1. Be2ClF7 (Ama2, #40): BSE on r2SCAN Cl K-edge XLD 2.09 Mb, energy of the first Cl K-edge peak below the conduction band minimum (BSE) 7.1 eV